reduced-density amorphous InGaZnO₄ (ρ = 4.75 g cm⁻³), O atom (neighbours Ga at 1.81 Å (which has 4 O), In at 2.12 Å (6 O), In at 2.15 Å (6 O); 1.58 Å from the defect) at an O vacancy (charge +2; the missing O was bonded to 3 In and 1 Ga; nearest metals In at 2.0 Å, Ga at 2.2 Å, In at 2.4 Å, In at 2.8 Å and Zn at 3.5 Å), broadened by 1 eV, energy scale aligned to the experimental peak of ZnO by r²SCAN with a full core hole (remark: such values missed their lab check; a learned potential made the glass) → O K-edge absorption threshold (taken at a cross-section of 0.25 Mb) 531.57 eV, normalized first moment of the O K-edge XAS spectrum over 528–548 eV 538.69 eV, location of the 1st of 3 maxima in the O K-edge absorption cross-section 533.5 eV, O K-edge absorption peak energy (2nd of 3 peaks) 539.3 eV, O K-edge XANES peak position (peak 3 of 3) 543.4 eV
Ga on Si's site near the interface of SiO2 on the polar faces of Al0.25Ga0.75N, 1.8 Å into the amorphous SiO2 from interface 1, the metal face, (0001), of Al0.25Ga0.75N against SiO2, at a site bonded to 4 O by TASK (remark: one site in one model; shallow levels aren't counted) → most stable defect charge state with the Fermi energy at the valence-band maximum of Al₀.₂₅Ga₀.₇₅N 0.00 e, stable charge state at the CBM of Al₀.₂₅Ga₀.₇₅N -1 e
the reaction Ir(hfac)* → Ir(CF3C(O)CC(CF3)O)* + H* on Ir(100), hfac: hexafluoroacetylacetonate by optB88-vdW//rev-vdW-DF2 (remark: this method puts whole depositions too far uphill) → energy change of the surface reaction, each species adsorbed on its own -0.29 eV
hydroxylated monoclinic HfO2(-111), with 2.3 terminal OH and 2.3 bridging OH per nm², reaction O-Hf(NEtMe)3* + O → O-HfO(NEtMe)2* + NEtMe (ligand's substitution by a radical; following O-H* + Hf(NEtMe)4 → O-Hf(NEtMe)3* + HNEtMe; the grafted Hf is bonded to two O of the surface), 1.31 nm² cell by r²SCAN+rVV10 → d(Hf-O) of the new bond, product 1.91 angstrom
gas-phase Ir(acac)(CO)₂ + PH₃ → Ir(PH₂)(CO)₂ + Hacac, Hacac: acetylacetone (enol), acac: acetylacetonate by ωB97M-V//ωB97X-D3(BJ) (remark: this method missed its lab check on activation energies; the saddle lies below the separated products) → activation enthalpy at 298 K relative to the separated reactants on the singlet surface 64.7 kJ mol⁻¹
otherwise Cl-covered Ge(001)-2×1, reaction Br* + H* → HBr(g) (recombinative desorption) at the two atoms of one dimer (Ge-Br and Ge-H), 2.56 nm² cell by transition-state theory on RPBE//r²SCAN+rVV10 (remark: r2SCAN+rVV10 missed its lab check on barriers; the products lie above the transition state) → decadic logarithm of the kinetic constant for passing over the barrier, k in s⁻¹, at 300 °C 2.1, decadic logarithm of the kinetic constant for passing over the barrier, k in s⁻¹, at 400 °C 3.7, decadic logarithm of the kinetic constant for passing over the barrier, k in s⁻¹, at 500 °C 4.9
Si substituting for Sc at the coincidence interface of Al3Sc(111) with Si-terminated 3C-SiC(111), one solute atom per 1.16 nm², with SiC strained 4.1% and 4.1% to fit a 4:13 surface-cell match at 13.9° rotation by PBEsol (remark: the same calculation in r2SCAN missed its lab check; an idealized interface, with no sites tried inside the SiC; the conductor would break within itself first) → Rice-Wang ΔW_sep per solute, solute retained on the cleaved Al₃Sc surface (< 0 embrittling) 0.70 eV
Al(CH₃)₃* → Al(CH₃)₂* + CH₃* step on a mixed Al/Sc-terminated Al₃Sc(111) slab carrying 5.2 co-adsorbed I per nm², 1.16 nm² of surface per periodic cell by harmonic transition-state theory on RPBE//rev-vdW-DF2 (remark: the layer rearranges into a higher form than its reference, and a lower one may exist) → log10 of the reverse reaction rate per site in s⁻¹ at unit coverages and 300 °C 4.7, log10 of the reactive sticking probability at 300 °C, assuming no blocking by the layer -20.7